Simulation summary

| formula | space group | theory | Voigt–Reuss–Hill shear modulus [GPa] | isotropic Young's modulus in the Voigt–Reuss–Hill (VRH) scheme [GPa] | Poisson's ratio from the Hill-averaged bulk and shear moduli | longitudinal sound speed in the polycrystalline material [km/s] | isotropic aggregate VS [km/s] | elastic Debye temperature θD [K] |
|---|---|---|---|---|---|---|---|---|
| ZnPtCoO4 | Imma | PET-OMat-S (machine-learned potential) | 49.97 | 133.4 | 0.335 | 5.048 | 2.517 | 372.2 |